Calculated properties

Calculations on the aqueous cleavage of the Si-Si bond of SiH2(OH)-SiH3 (a cluster model of silicon) by F⁻ with NH4⁺ (3 further explicit waters, etchant at 1 mol/L, its parts already together, associative path) with r2SCAN-D4/SMD//B3LYP-D4 (remark: this method missed its lab check; in ωB97M-V/SMD it lies below a neighboring minimum, so is no barrier from that side) yield a Gibbs energy of the third transition state relative to the separated reactants (H transfer, 25 °C) of 35.3 kJ/mol.
With ωB97M-V/SMD//B3LYP-D4, we obtain for the HF-induced splitting of the Si–N bond in a water-solvated silicon nitride cluster (Si(NH2)3-NH2) (6 further explicit waters, etchant at 1 mol/L, associative path) (remark: this method missed its lab check) an electronic energy of the reactant complex relative to the separated reactants of -85.5 kJ/mol, an electronic energy of the first transition state relative to the separated reactants (Si-F forms) of -65.4 kJ/mol, an electronic energy of the intermediate relative to the separated reactants (adduct) of -129.7 kJ/mol, an electronic energy of the second transition state relative to the separated reactants (Si-N breaks) of -91.6 kJ/mol and an electronic energy of the product complex relative to the separated reactants of -167.1 kJ/mol.
With rev-vdW-DF2, we obtain for the band of the Si-O stretch of OH bonded to Hf and Si (one mode per cell) at the reacting site before the step O-Hf(OMe)3* → O-HfH(OMe)2* + H2C=O (earlier: Hf(OMe)4 monomer binds at O-H and loses OMe as MeOH) on α-cristobalite SiO2(101) surface with 4.9 single silanol groups per nm² (1.6 nm² cell) (remark: not checked against measurements) an infrared intensity (per cell, field normal to the surface) of 57 km/mol.
With CCSD(T)//ωB97X-D3(BJ), we obtain for gaseous ReCl (name: rhenium monochloride) (remark: not checked against measurements; includes a large, rough spin-orbit shift; a ground state's spin is unsure; this method's vertical and adiabatic electronic energies are in an impossible order, so at least one is poor) an adiabatic electron affinity of 1.72 eV.
With RPBE//rev-vdW-DF2, we obtain for the reaction between adsorbed Al(CH3CH(CH2)CH3)2 and adsorbed TiI4 yielding Al(CH3CH(CH2)CH3)2I and TiI3 adsorbates on aluminum-terminated Al3Ti(110) (remark: this method puts whole depositions too far uphill) a reaction energy (each species adsorbed separately) of 0.14 eV.
With HSE06-D3(BJ) on r2SCAN+rVV10 geometries, we obtain for a bilayer of HfSSe (S-Hf-Se from the bottom) on HfS2 midway between AbC AcB and AbC BaC stacking (sites lettered from the bottom, anions in capitals, strained to a common lattice) (remark: not checked against measurements) an electrostatic potential step (vacuum above minus below) of -28.4 mV.
With one-shot HSE06 on r2SCAN+rVV10 orbitals and geometries, we obtain for a slab model of the monoclinic HfO2 (-111) surface (P21/c, free-standing, 6 cation layers) (with 2 H2O taken up on each face, doped with 2 N for O and 1 O vacancy per 44 Å² cell, dopants in the outermost cation layer) (remark: not checked against measurements) a solution energy (taking up NH3 and giving off H2O) of 1.057 eV per N.
Calculations on a defect pair of an Y-on-Al substitution and a C-on-O substitution in alpha-Al2O3 (space group R-3c, rhombohedral) (charge +3, spin 1/2, about C1 symmetry) with HSE06 hybrid DFT yield a net spin on all the Al atoms of 0.07 electrons, a net spin on all the C atoms of 0.62 electrons, a net spin on all the O atoms of 0.27 electrons and a net spin on all the Y atoms of 0.04 electrons.
With LAK on r2SCAN geometries, we obtain for an O atom (bonded to 1 In and 2 Ga; 3.91 Å from the defect) at an O vacancy (charge +2; the missing O was bonded to 3 Ga; nearest metals Ga at 2.0 Å, Ga at 2.1 Å, Ga at 2.2 Å, In at 3.2 Å and Ga at 3.7 Å) in amorphous In-Ga mixed oxide with a molar In-to-Ga ratio of 1:2 (remark: such values missed their lab check; a learned potential made the glass; includes a lasting rearrangement of the glass) a quadrupole coupling C_Q of ¹⁷O of 5.01 MHz.
Calculations on a defect pair of a Sn-on-Ga substitution and a N-on-As substitution in cubic GaAs (in its lowest form at each charge) with r2SCAN meta-GGA yield a lowest principal value of the elastic dipole (positive if it expands the crystal) (charge 0) of -8.4 eV, a middle principal value of the elastic dipole (positive if it expands the crystal) (charge 0) of -8.4 eV and a highest principal value of the elastic dipole (positive if it expands the crystal) (charge 0) of -1.2 eV.
With r2SCAN-D4/SMD//B3LYP-D4, we obtain for the HF2⁻ etching step breaking the Si-H bond of SiH-H on an edge of a ten-atom silicon cage cluster (H-capped, (100)-face-like), aqueous (3 further explicit waters, etchant at 1 mol/L, associative path) (remark: this method missed its lab check; the change with temperature is unreliable) a log10 of the Eyring rate per bond in s⁻¹ (80 °C, 1 mol/L of etchant) of 0.1.
Calculations on an ordered monolayer of the carboxylic acid C12H22O2 (R-COOH → RCOO* + ½ H2, R = undec-10-enyl) on bare Ru(0001) (3.97 molecules per nm², 1 per cell) with BEEF-vdW on rev-vdW-DF2 geometries (remark: this kind of calculation missed its lab check; such changes were mostly too negative) yield a change in work function on coating of -1.22 eV.
Calculations on the etch step (*Ge)2(*GeBr)GeBr + HF(g) → (*Ge)2GeBrF + *GeHBr (HF breaking the Ge-Ge dimer bond) on bromine-passivated Ge(100)-2×1 surface with one bromine atom on each dimer atom (1.28 nm² cell) with HSE06-D3(BJ)//r2SCAN+rVV10 (remark: not checked against measurements) yield an adsorption energy before reaction (negative if bound) of -0.18 eV, a reaction energy (from the separated reactants to the product) of 0.64 eV and a reaction energy (from the separated reactants to the product, at the best site found) of 0.66 eV.
Calculations on an MFM capacitor at 0 V (ferroelectric: tetragonal P4mm KNbO3 (001), both electrodes: Ag (001)) (17 cation planes thick, ending in NbO2, fcc Ag strained to fit the film, started as one domain, polarity named as it started, planes counted from the interface that the polarization points away from) with r2SCAN+rVV10 (remark: not checked against measurements; the film split into two opposed domains, so its polarization and field are only means) yield a density of states at the Fermi level in cation plane 1 of 0.55 per eV per cation, a density of states at the Fermi level in cation plane 2 of 0.0068 per eV per cation, a density of states at the Fermi level in cation plane 3 of 0.44 per eV per cation, a density of states at the Fermi level in cation plane 4 of 0.0054 per eV per cation, a density of states at the Fermi level in cation plane 5 of 0.41 per eV per cation and a density of states at the Fermi level in cation plane 6 of 0.0061 per eV per cation.
Calculations on RuCl2(CO)3* → RuCl(CO)3* + Cl* on Ru/Si-terminated CsCl-type RuSi(110) with 14.4 Si/nm² preadsorbed (0.97 nm² cell) with optB88-vdW//rev-vdW-DF2 (remark: the same calculation in rev-vdW-DF2 missed its lab check on clean surfaces' barriers; the surface itself rearranges) yield an activation barrier from the adsorbed reactant of 0.60 eV, an energy of the transition state relative to the gas-phase reactant of -1.97 eV and an energy of the transition state less that on the clean surface, both relative to the gas of 0.85 eV.
Calculations on F on C's site in 3C-SiC (space group F-43m) (net spin 1 μB at charge +2 and 0 μB at charge +1) with r2SCAN meta-GGA (remark: one vibration describes it poorly; such barriers missed their lab check, and real ones can be far lower) yield a classical capture barrier from the configuration-coordinate curves (hole capture at charge +1) of 0.00 eV.
With GGA-PBEsol, we obtain for diffusion of the pair of substitutional P and a vacancy on Si sites along the (110) twin boundary in MnP-type NiSi (remark: not checked against measurements) a migration barrier (along [001]) of 1.88 eV, a migration barrier (along [1-10]) of 1.88 eV, a migration barrier in the easiest direction minus the bulk's of 0.30 eV and a migration barrier in the easiest direction minus the bulk's, plus the segregation energy of -0.48 eV.
Calculations on a Li-on-Ga substitution in gallium aluminum nitride (GaAl7N8) (space group Cm, monoclinic) (an ordered alloy) with HSE06 hybrid DFT yield a distance from the Li atom to its nearest neighbour, N (charge -1) of 1.94 Å, a displacement of the Li atom from the lattice site (charge -1) of 0.21 Å, a distance from the Li atom to its nearest neighbour, N (charge -2) of 2.01 Å and a displacement of the Li atom from the lattice site (charge -2) of 0.01 Å.
With r2SCAN meta-GGA, we obtain for the substitutional-interstitial Ti-N pair (Ti on the Al site) in RuAl intermetallic (space group Pm-3m, cubic) (CsCl type structure, 108-site supercell, 3.41 Å apart, sharing 2 host neighbours, N beside 2 Al and 4 Ru) (remark: not checked against measurements) a binding energy (positive if they attract) of -0.052 eV.
Calculations on a defect pair of an interstitial H atom and a La-on-Hf substitution in HfSiO4 (space group I4_1/amd, tetragonal) (charge -1, spin 1/2, about C1 symmetry, nucleus: O with 1 Si at 1.64 Å and 2 Hf at 2.12 to 2.27 Å, 2.09 Å from the atom with the most spin) with HSE06 hybrid DFT (remark: this charge is never the stable one) yield a net p spin on the atom (in its PAW sphere) of 0.049 electrons.
With ωB97M-V//ωB97X-D3(BJ), we obtain for Cu(Me-amd)(g) + Cl(g) → Cu(CH3NC(CH2)NCH3)(g) + HCl(g) (Me-amd: N,N'-dimethylacetamidinate) (remark: this method missed its lab check on transition metals' reaction enthalpies) a reaction enthalpy at 298 K of -26.6 kJ/mol, a Gibbs energy of reaction at 100 °C and 1 bar of -33.0 kJ/mol, a Gibbs energy of reaction at 200 °C and 1 bar of -35.2 kJ/mol, a Gibbs energy of reaction at 300 °C and 1 bar of -37.5 kJ/mol and a Gibbs energy of reaction at 400 °C and 1 bar of -39.9 kJ/mol.
Calculations on the aqueous cleavage of the Ti-N bond of Ti(OH)3-NHTi(OH)3 (a cluster model of the oxidised surface of a nitride of Ti) by oxalic acid (3 further explicit waters, etchant at 1 mol/L, a path on which the metal first binds the new group) with ωB97M-V/C-PCM//B3LYP-D4 (remark: this method missed its lab check; the metal has fewer neighbors than in many solids, so may react far more easily than its film; the metal may hold too few waters; ωB97M-V's barriers on metals are below measured ones; forms with a further bridge, which can be much lower, were left out) yield a Gibbs energy barrier at 25 °C (largest rise from the reactants or any minimum reached first) of 45.8 kJ/mol and a log10 of the Eyring rate per bond in s⁻¹ (25 °C, 1 mol/L of etchant) of 4.8.
Calculations on transition state 2 of the MoO2(OH)-OMoO2OH + HF2⁻ reaction in aqueous solution (Mo–O scission, cluster model of MoO3) (no further explicit waters, etchant at 1 mol/L, a path on which the metal first binds the new group; at this point: Mo-F forms, Mo-O breaks and H transfer) with ωB97M-V/SMD//B3LYP-D4 yield a Mo-O Wiberg bond order (bond to the leaving group) of 0.18, an intrinsic atomic orbital charge on the central Mo of 1.92 e, an intrinsic atomic orbital charge on the leaving O of -0.74 e and a Mo-F Wiberg bond order (forming bond) of 0.15.
With r2SCAN+rVV10 on rescaled rev-vdW-DF2 geometries, we obtain for nitrogen out-diffusion at the Si-terminated C49-TiSi2(021) surface (axes a < c < b, the most weakly bound atom of an adsorbed layer of 4.9 N atoms/nm² (4 per cell), with the others left on the surface, from its most stable site up to 2.37 Å deep to that on the surface) (remark: not checked against measurements; the real surface would probably be partly covered by its own adatoms) an overall barrier (without zero-point energy) of 0.73 eV.